Simulation summary

- Si–C bond cleavage by HF in the low-k organosilicate cluster model Si(CH₃)₂(OH)-CH₃ in aqueous solution, reactants plus 3 explicit H2O, etchant conc. 1 M, dissociative mechanism: PBE0-D3(BJ)/SMD//B3LYP-D4 (remark: this method missed its lab check) effective activation Gibbs energy at 25 °C (maximum rise above the lowest preceding minimum, reactants included) 152.9 kJ/mol, lg(k/s⁻¹) per bond from Eyring theory at 25 °C and c(etchant) = 1 mol/L -14.0
- m-HfO₂, B interstitial (Bᵢ), spin magnetic moments of 1 and 0 μB in charge states +2 and +1, respectively, metastable in charge state +2: DD-r²SCAN (remark: one charge is never the lowest (negative U); such barriers missed their lab check, and real ones can be far lower) classical barrier for electron capture at charge state +2 (configuration-coordinate diagram) 0.55 eV, non-radiative electron-capture barrier by Marcus theory, starting from charge state +2 0.41 eV